DFT results

With one-shot HSE06 on r2SCAN+rVV10 orbitals and geometries, we obtain for a freestanding (001)-oriented HfO2 thin film 3 cation layers thick, cut from the ferroelectric orthorhombic Pca2_1 phase (polar axis along c, 1×2 supercell, 1 O²⁻ transferred from the negative to the positive surface per 52 Å²) (remark: this method missed its lab check; it may have no barrier to the lower form; only metastable; the k-mesh can miss a band edge) an ionization energy from the bulk VBM at the positive polar surface of 9.41 eV and a bulk-referenced IP on the negative side of the polarization of 8.64 eV.

Calculations on Cu at the Σ19 (116)[1-10] symmetric tilt grain boundary in bcc Mo (solute coverage of one atom per 0.61 nm²) with DFT-r2SCAN (remark: this method missed its lab check) yield a min E_seg vs. substitutional solute in bulk Mo (E_seg < 0: segregation favored) of -1.39 eV.

With r2SCAN ΔSCF on r2SCAN+rVV10 geometries, we obtain for a C atom (bonded to 2 H, C and S) of intact adsorbed EtSH on clean Ru(0001) surface (adsorbate coverage of 0.99 per nm²) (remark: its lab check passed, but had no case like this; at best metastable, as a reacted form is lower) a C 1s BE (vs. EF, one-point calibration to experiment) of 285.02 eV.

Calculations on the reaction 3 Al(CH3CH(CH2)CH3)3(g) + TaCp(CO)4(g) → Al3Ta(s) + CpH(g) + 4 CH3CH(CH3)CH3(g) + 5 CH3C(CH2)CH3(g) + 4 CO(g) with ωB97M(2) with measured sublimation enthalpies and rev-vdW-DF2's formation energy of the solid (remark: the same calculation in ωB97M-V missed its lab check) yield a ΔrH(298 K) of 2.73 eV.

Calculations on acetic acid adsorbed on Si(100)-(2×1), with one F on each dimer atom (coverage 0.85 per nm², reacted: 1 of its O on 1 Si, 1 of its C on 1 Si, inserted into a surface bond, and in the surface 1 Si-Si bond opened) with HSE06-D3//r2SCAN+rVV10 (remark: not checked against measurements; other products may be lower) yield a reactive chemisorption energy, gas-phase reference (negative = exothermic) of -1.29 eV.

Calculations on substitutional erbium on the tin site in cassiterite (tin dioxide) (charge -1, defect conc. 1E20 cm-3, w/o free-carrier scattering) with PBEsol (partly with r2SCAN force constants) + T-matrix and Boltzmann transport (remark: the same calculation in r2SCAN missed its lab check on dopants that give free carriers; the defect's scattering is probably a little low) yield a mean inverse phonon lifetime at 1.5 THz from defect-induced force-constant changes alone of 0.74 ns⁻¹, a mean inverse phonon lifetime at 2 THz from defect-induced force-constant changes alone of 34 ns⁻¹, a mean inverse phonon lifetime at 3 THz from defect-induced force-constant changes alone of 34 ns⁻¹, a mean inverse phonon lifetime at 4 THz from defect-induced force-constant changes alone of 25 ns⁻¹, a mean inverse phonon lifetime at 6 THz from defect-induced force-constant changes alone of 58 ns⁻¹ and a mean inverse phonon lifetime at 8 THz from defect-induced force-constant changes alone of 31 ns⁻¹.

With LAK on r2SCAN geometries, we obtain for a Ga atom (neighbours O at 1.86, 1.87, 1.97 and 2.01 Å; H at 1.69 Å; nearest metal Ga at 2.94 Å; 1.69 Å from the defect) at an O vacancy holding one H (charge 0; as H on metal; the missing O was bonded to 3 Ga; nearest metals Ga at 1.6 Å, Ga at 2.0 Å, Ga at 2.1 Å, Ga at 3.3 Å and Ga at 3.4 Å) in amorphous Ga2O3 (remark: not checked against measurements; a learned potential made the glass; the isotropic part lacks core polarization; this form is never the stable one in HSE06) an isotropic hyperfine parameter for ⁶⁹Ga of 747 MHz, a gallium-69 principal hyperfine value of least magnitude of 716 MHz, a principal ⁶⁹Ga hyperfine coupling constant of intermediate magnitude of 718 MHz and a ⁶⁹Ga hyperfine principal value (largest in magnitude) of 807 MHz.

Calculations on randomly placed Ti vacancies in Ti3Al (space group P63/mmc) (6.2 per 100 lattice sites, or 8% of the Ti sites) with DFT-PBEsol yield a ρ of 4.17 g/cm³ and a (V − V_perfect)/V_perfect at equal number of lattice sites (uncertainty ≥ 0.5 pp) of -2.2 %.

With LDA on r2SCAN+rVV10 geometries, we obtain for an isolated slab with 8 metal-atom layers built from bulk non-polar Pbcn ZrO2 in the (101) orientation (Miller indices referred to a 5.0 × 5.6 × 5.2 Å cell, 3 H2O adsorbed per 41 Å² surface cell on each side) (remark: not checked against measurements; the Pbcn crystal isn't quite a minimum; sensitive to the arrangement of H) a magnitude of the vacuum-level offset between the two faces of 0.00 eV.

With DFT-r2SCAN, we obtain for a single H substituting for one O in amorphous In–Ga oxide of composition In:Ga = 1:5 (0 charge state, H–Ga and H–In bond lengths 1.57 and 2.10 Å, shortest H···O distance 2.56 Å) (remark: a learned potential made the glass) a Bader net charge on hydrogen of -0.42 e.

With transition-state theory on r2SCAN+rVV10, we obtain for the reaction MoOF3* + H2 → MoHF3(OH)* on amorphous SiO2 with 4.1 OH per nm², carrying the product of O-H* + MoOF4 → O-MoOF3* + HF (1.45 nm² supercell, gas pressure 10 Pa) (remark: not checked against measurements; one patch of a glass that a learned potential made; the product can fall back, so it assumes a further step that takes 1 s; the slab has a lower form; with estimated vibrations) a log10 of the net turnover frequency in s⁻¹ at 150 °C, neglecting competing reactions of -27.1, a log10 of the net turnover frequency in s⁻¹ at 250 °C, neglecting competing reactions of -24.1, a log10 of the net turnover frequency in s⁻¹ at 350 °C, neglecting competing reactions of -22.1 and a log10 of the net turnover frequency in s⁻¹ at 450 °C, neglecting competing reactions of -20.7.

With HISS, we obtain for N_O in low-density a-InGaZnO4 (5.53 g/cm³) (O site with bonds to Ga (1.81, 1.90 Å) and In (2.14 Å) before defect formation, εF at the CBM, μ = ½E(N2) and ½E(O2)) (remark: a learned potential made the glass; not checked against measurements, and a related check on crystals missed; a single hole may be bound too weakly; one site in one model) a defect formation energy, q = 0 of 4.71 eV.

Calculations on the gas-phase ion-pair formation e⁻ + Al(MeCp)Me → Al(MeCp)⁺ + CH3⁻ + e⁻ with B2GP-PLYP-D3(BJ)//ωB97X-D3(BJ) (remark: not checked against measurements) yield a 0 K thermochemical limit for the reaction of 8.48 eV.

With r2SCAN + T-matrix and Boltzmann transport, we obtain for substitutional lanthanum on the carbon site in 3C-silicon carbide (q = +3, La relaxed off-site, no electron–phonon scattering, defect density 1e20 cm⁻³) (remark: this method missed its lab check on dopants that give free carriers; the defect's scattering is probably a little low; may not be converged in the phonon mesh) a lattice thermal conductivity κL at 300 K including only the force-constant perturbation of the defect of 197 W/(m K).

With DFT-r2SCAN, we obtain for substitutional tin on the silicon site in sinoite (disilicon dinitride oxide) (in the q = 0 charge state) (remark: such values missed their lab check) an O 1s initial-state CLS (binding-energy scale, perfect-crystal reference) of one atom at a distance of 1.9 Å from the defect centre of -0.05 eV, an initial-state N 1s core-level binding-energy shift relative to the perfect crystal, averaged over 3 atoms 2.0 Å from the defect center of 0.04 eV, an initial-state N 1s core-level binding-energy shift relative to the perfect crystal, averaged over 2 atoms 3.2 Å from the defect center of 0.15 eV, an O 1s initial-state CLS (binding-energy scale, perfect-crystal reference) of one atom at a distance of 3.3 Å from the defect centre of 0.09 eV, a N 1s initial-state CLS (binding-energy scale, perfect-crystal reference) of one atom at a distance of 3.6 Å from the defect centre of 0.08 eV and a N 1s initial-state CLS (binding-energy scale, perfect-crystal reference) of one atom at a distance of 4.5 Å from the defect centre of -0.09 eV.

With B2GP-PLYP-D3(BJ)//ωB97X-D3(BJ), we obtain for the gas-phase dissociative electron attachment e⁻ + (CF3CO)2O → CF3C(O)OC(O)CF2 + F⁻ (parent molecule: trifluoroacetic anhydride) (remark: not checked against measurements) a 0 K thermochemical limit for the reaction of 1.50 eV.

Calculations on the reaction TaH3(Cp)* → TaH3* + (Cp)* on Si-terminated TaSi2(10-12) with RPBE//rev-vdW-DF2 (remark: the surface itself rearranges; a much lower path may exist; DFT didn't follow the whole path) yield an activation energy from the adsorbed reactant of 2.68 eV.

With DFT-r2SCAN, we obtain for a Zn atom (bonded to 4 O; 3.64 Å from the defect) at interstitial H (charge -1; as H on metal; nearest metals Zn at 1.6 Å, Zn at 1.7 Å, Zn at 3.2 Å, Zn at 3.2 Å and Zn at 3.2 Å) in gallium zinc oxide (amorphous, 1 Ga per 5 Zn) (remark: such values missed their lab check; a learned potential made the glass; usually not the lowest form at this charge) a ⁶⁷Zn NQCC (C_Q) of -20.1 MHz and a quadrupole asymmetry parameter η of 0.61.

With r2SCAN + SOC, we obtain for intermetallic YAuIn (space group P-62m, hexagonal) (crystal structure from r2SCAN) a resistivity–mean free path product for transport along a, constant-λ approximation of 81.0 ×10⁻¹⁶ Ω m², a c-axis ρ₀λ figure of merit in the constant-mean-free-path approximation of 10.9 ×10⁻¹⁶ Ω m² and a ρ×λ figure of merit (constant mean free path, from the isotropic average of the conductivity tensor) of 25.7 ×10⁻¹⁶ Ω m².

With rev-vdW-DF2, we obtain for the sublimation Al2(C12H26N2O2)2(Me)2(s) → Al2(C12H26N2O2)2(Me)2(g) (C12H26N2O2 has SMILES CN(C)CCN(CC(C)(C)[O-])CC(C)(C)[O-]) (molecular crystal, space group P21/c, Z = 2 in the primitive cell) (remark: this method missed its lab check on differences between like compounds; this functional's sublimation energies depend on the pseudopotentials) a static sublimation energy without vibrational contributions of 177.6 kJ/mol, an enthalpy of sublimation at 298 K, estimated as the static sublimation energy minus 2RT of 172.6 kJ/mol, an energy cost of breaking up the lattice into free molecules without geometry relaxation of 190.9 kJ/mol and a conformational energy change from the in-crystal to the relaxed gas-phase geometry of -13.3 kJ/mol.

Calculations on CCHCHCHCC* dissociation to CHCHCHC* + C2* on Si-terminated WSi2(112) (tetragonal phase) with RPBE//rev-vdW-DF2 yield an activation energy from the adsorbed reactant of 1.72 eV.

Calculations on an O atom (neighbours Ga at 1.93 Å (which has 5 O), Zn at 1.97 Å (4 O), Zn at 2.05 Å (4 O); 2.64 Å from the defect) at interstitial H (charge 0; as H on metal; nearest metals Zn at 1.7 Å, Zn at 1.7 Å, Zn at 2.6 Å, Zn at 2.8 Å and Zn at 3.1 Å) in amorphous In-Ga-Zn-O (In:Ga:Zn = 2:1:3) with DFT-r2SCAN (remark: a learned potential made the glass; this form is never the stable one in HSE06) yield a s contribution to the local spin moment in the PAW sphere of 0.003 electrons and an α minus β p-electron population in the atom's PAW sphere of 0.107 electrons.

Calculations on a Ga vacancy with added H near the interface of amorphous SiO2 on amorphous InGaZnO4 (2.6 Å into the amorphous InGaZnO4 from interface 1) with DFT-HSE06 (remark: one site in one model) yield a net magnetic moment (spin only) in charge state -2 of 0.00 μ_B, a d_min of the H atom (bond to O, q = -2) of 1.022 Å and an intrinsic atomic orbital (IAO) partial charge of H in charge state -2 of 0.36 e.

With B2GP-PLYP-D3(BJ)//ωB97X-D3(BJ), we obtain for gaseous AlMe(OH2) (name: aqua(methyl)aluminium) (remark: not checked against measurements; more diffuse functions might bind the anion more; the ion is at best metastable) an E(neutral) − E(anion) at the optimised anion geometry (weakly bound fragments) of 0.27 eV.

Calculations on the gas-phase dissociation SH(NEtMe)⁻ (in loosely held pieces) → SH⁻ + NEtMe with ωB97M-V//ωB97X-D3(BJ) (remark: not checked against measurements) yield an E_diss at 0 K of 0.41 eV.

Calculations on SiCl adsorbed on Ru/Si-terminated CsCl-type RuSi(110) (0.97 nm² surface supercell) with rev-vdW-DF2 yield an electron work function at a surface coverage of 5.1 nm⁻² of 5.20 eV, a layer-averaged Bader charge of the adsorbates at a surface density of 5.1 nm⁻² of 0.27 e, an electron work function at a surface coverage of 6.2 nm⁻² of 5.35 eV, a layer-averaged Bader charge of the adsorbates at a surface density of 6.2 nm⁻² of 0.22 e, an electron work function at a surface coverage of 7.2 nm⁻² of 5.17 eV and a layer-averaged Bader charge of the adsorbates at a surface density of 7.2 nm⁻² of 0.25 e.

With optB88-vdW//rev-vdW-DF2, we obtain for the reaction AlCl2F* → AlClF* + Cl* on Al-terminated γ-TiAl(110) (remark: this method puts whole depositions too far uphill) a reaction energy at infinite separation of the adsorbed species of 0.26 eV.

With ωB97M-V/SMD//B3LYP-D4, we obtain for the transition state in the aqueous cleavage of the Al-O bond of [Al(OH)3-OSi(OH)3]⁻ (a cluster model of a silicate of Al) by water (3 further explicit waters, in pure water, hydrolysis; at this point: Al-O breaks and 2 H transfers) a WBI of the Al–O bond to the leaving group of 0.33, an IAO net charge q(Al) of the central atom of 1.46 e and a partial charge on the leaving oxygen from intrinsic atomic orbital analysis of -0.95 e.

With ωB97M-V/SMD//B3LYP-D4 with no outer waters, we obtain for the aqueous conversion of [MoCl(OH)4(H2O)]⁻ (distorted octahedral, triplet) to [MoOCl(OH)2(H2O)]⁻ (trigonal bipyramidal, singlet) (balanced by liquid water) (remark: not checked against measurements) a standard Gibbs energy change at 25 °C of 12.5 kJ/mol.

With r2SCAN-D4//ωB97X-D3(BJ), we obtain for gaseous WCl5(NEtMe) (name: pentachloro(ethylmethylamido)tungsten) (remark: not checked against measurements) a vertical ionisation energy (VIE) of 9.18 eV, an EA_v of 3.10 eV, an adiabatic electron affinity of 3.35 eV and an anion vertical electron detachment energy (VEDE) of 3.42 eV.

Calculations on amorphous ternary Ga-Zn-O oxide, Ga:Zn = 5:1 by atom count with DD-PBE0 (remark: a learned potential made the glass) yield a high-frequency dielectric constant of 3.24.

With DFT-PBEsol, we obtain for SrTiO3 (perovskite, 8 f.u. cell, 4 Hf in place of Ti) (unstressed Cc phase, one quasi-random configuration, a ≤ b ≤ c in the pseudocubic frame) (remark: not checked against measurements) a lattice parameter a of 3.973 Å, a b-axis lattice constant of 3.997 Å, a unit-cell edge length c of 3.997 Å, a volume per formula unit of 63.48 Å³, an average inter-octahedral bond angle at the shared anions of 162.7 deg and a maximum deviation from 90° of the angles between lattice vectors of 0.1 deg.